Calculated properties

Ga2AlP3 (I-4m2, no. 119), +1% biaxial strain in the (001) plane by GFN1-xTB (tight binding) → mean atomic volume 22.3 A^3/atom
HfAlSi (Fdd2) by optB88-vdW → mean atomic volume 17.6 A^3/atom
Rb4RuO4 (C2/m, no. 12) by DFT-r2SCAN → mean atomic volume 21.2 A^3/atom
Mg6ZnSe3Te4 (R3m, no. 160) by AM05 → mean atomic volume 30.0 A^3/atom